Compound	Space group	System	Method	Remark	Result
LN-type ZnSnO$_{3}$	-	-	DFT-PBEsol	doubtful	ε(0) 16.6
GdY5Ag4Al2	I4/mmm	-	DFT-PBEsol	-	heat of formation -0.38 eV/atom
Ca$_{2}$PtGaO$_{6}$	R$\bar{3}$, #148	at 16 GPa	DFT-PBEsol	without LO-TO splitting	highest phonon wavenumber at q = 0 (without LO–TO splitting) 813 1/cm
In$_{3}$Te$_{4}$	R$\bar{3}$m, #166	-0.5% biaxial strain in the (0001) plane	rVV10	-	density of states within about 0.2 eV of the Fermi energy 0.272 states/eV per atom; strain energy 0.295 meV/atom; average in-plane stress (σ$_{xx}$ + σ$_{yy}$)/2 (tensile > 0) -0.312 GPa
SICl	P1, #1	on the lattice of SeICl	rVV10	-	calculated minimum vertical band gap 1.128 eV
Ca$_{2}$MgNSb	P4/mmm, #123	-	LDA+SOC	-	calculated energy band gap 0.00 eV
Ba6ZrSe5S3	Fmm2	-	SG4	-	mean atomic volume 34.1 A^3/atom
ordered BaSe$_{0.25}$Te$_{0.75}$	Pmmm, #47	at 3 GPa	DFT (LDA)	-	calculated energy band gap 1.14 eV